* monoclinic Hg2MoO4·H2O (#15): r2SCAN+rVV10 total magnetic moment per atom 0.00 μ_B/atom
* orthorhombic ScHfZr2Ni2 (#65): DFT (r2SCAN) total magnetic moment per atom 0.00 μ_B/atom